Calculated properties

According to DFT-r2SCAN, Ga4P2AsSb in I-4, #82 (remark: doubtful: it includes the strain energy of another functional's geometry) has a formation energy per atom of -0.40 eV per atom.

According to GLLB-SC, Cd2MgZnSeTe3 in Pmm2 (2 + 2 superlattice) has a calculated VBM–CBM gap of 1.67 eV.

At the HSE06@PBE level, a sheet of GeBi2Te4 (bilayer, parallel stacking, Te above subsurface Te) shows an electron affinity χ of 4.05 eV.

At the DFT-r2SCAN level, HgZnSSe in P3m1, #156 shows a mh* (harmonic average over directions) of 0.205 m_0.

At the DFT-r2SCAN level, TaTiNb2Re4 in P2/m (1 + 1 superlattice) shows a N(E) within ~0.4 eV of EF of 0.511 states/eV per atom.

At the DFT-PBE level, zinc-blende SiGe in F-43m, #216 shows a cell length a of 5.599 Å, a density of 3.811 g/cm^3, a mean nearest-neighbour distance of 2.425 Å and a Si–neighbour distance averaged over the 4 closest atoms of 2.425 Å.

According to HSE06@PBE, a sheet of WSSe (two layers, parallel, S over W) has a calculated minimum direct band gap of 1.793 eV.

At the rSCAN level, Ti2InN in P63/mmc shows a N(E) within ~0.4 eV of EF of 0.507 states/eV per atom.

According to PET-MAD-S 1.6 (machine-learned potential), Li2Al3Ag3 intermetallic in Pmmm, #47 (superlattice with a 1 + 1 repeat) has a VRH shear modulus G of 28.42 GPa, a Young's modulus (Voigt–Reuss–Hill average) of 75.25 GPa, a Hill-averaged Poisson ratio of 0.324, a longitudinal sound velocity vl (polycrystalline) of 4.447 km/s, a polycrystalline shear wave velocity of 2.271 km/s and a θD^el of 302.1 K.

At the DFT-PBEsol level, rutile (TiO2) shows a formation energy per atom of -3.14 eV per atom. In the lab, it shows a formation enthalpy of -945 kJ/mol, or -3.26 eV/atom (rutile, 298 K).

According to MACE-MPA-0 (machine-learned potential), WMoP2SbAs in Pm, #6 (superlattice with a 2 + 2 repeat) has a V/N of 17.1 A^3/atom.

According to RPBE, niobium tungsten aluminum carbide (NbWAlC) in P63mc, #186 has a N(E) within ~0.4 eV of EF of 0.423 states/eV per atom.

At the PBE+D3(BJ) level, a sheet of InGaSe2 (two layers, turned 180°, Se over a hollow) shows a cell length a of 3.902 Å, a mean nearest-neighbour distance of 2.575 Å, a thickness d from the bottommost to the topmost atom of 13.21 Å and a centre-to-centre interlayer spacing of 8.094 Å.

According to HSE06@PBE, smithsonite (ZnCO3) has a calculated VBM–CBM gap of 5.87 eV.

According to DFT-PBE, lithium copper titanium sulfide (Li2Cu2TiS4) in Cm, #8 (superlattice with a 2 + 2 repeat) has a bulk modulus K of 45 GPa.

At the PBE+D3(BJ) level, a sheet of thallium oxide (Tl2O) (180°-twisted bilayer with Tl directly above non-interfacial Tl) shows an electron affinity χ of 3.79 eV.

At the r2SCAN+D3(BJ) level, a sheet of indium sulfide (InS) (parallel-stacked bilayer, S on top of In) shows an E_vac − E_VBM of 6.36 eV.

At the DFT-r2SCAN level, ThAg2 in P6/mmm shows a bulk modulus K of 90 GPa.

At the DFT (LDA) level, strontium germanide (SrGe2) in P6/mmm, #191 shows a formation energy per atom of -0.50 eV per atom.

At the DFT-PBE level, HfTiZr2N4 in Pmm2 (1 + 1 superlattice) shows a V/N of 11.5 A^3/atom.

According to DFT-r2SCAN, yttrium gold tin germanide (Y2Au2SnGe) in P3m1, #156 (superlattice with a 2 + 2 repeat) (remark: doubtful) has a N(E) within ~0.4 eV of EF of 0.145 states/eV per atom.

According to DFT-r2SCAN, sodium silver chloride (NaAgCl2) in P4/nmm, #129 (superlattice with a 2 + 2 repeat) has a mh* (harmonic average over directions) of 0.755 m_0.

According to SevenNet-l3i5 (machine-learned potential), Cu2ScGaO4 in P-3m1 (1 + 1 superlattice) has a θD^el of 438.1 K.

According to EAM (force field), PtAu4 intermetallic in R-3m, #166 has a V/N of 16.6 A^3/atom.

According to PET-OMat-S (machine-learned potential), GaInNAs in P3m1 has a formation energy per atom of 0.18 eV per atom.

At the SCAN level, cobalt nickel boride (CoNiB2) in Amm2, #38 shows a N(E) within ~0.4 eV of EF of 0.426 states/eV per atom.

At the DFT-PBEsol level, CoIr in P-3m1 (2 + 2 superlattice) shows a V/N of 12.5 A^3/atom.

At the PBE+D3(BJ) level, a sheet of Sb2Se3 (180°-twisted bilayer with Se directly above non-interfacial Se) shows an adhesion energy between the two layers of 0.389 J m⁻².

According to PBE+D3(BJ), a sheet of Al2TeSe (180°-twisted bilayer with Se in the hollow position) has a cell length a of 3.903 Å, a mean nearest-neighbour distance of 2.550 Å, a thickness d from the bottommost to the topmost atom of 13.34 Å and a centre-to-centre interlayer spacing of 8.321 Å.

According to MACE-MPA-0 (machine-learned potential), Mn6Hg2CN in P4/mmm, #123 has a V/N of 12.9 A^3/atom.

According to DFT-r2SCAN, Cu2CoSn intermetallic in Cmcm, #63 (remark: doubtful) has a maximum site-projected spin moment of 1.555 Bohr magnetons.

At the rev-vdW-DF2 level, a sheet of SnBiSbS4 (180°-twisted bilayer with S directly above non-interfacial S) shows an adhesion energy between the two layers of 0.296 J m⁻².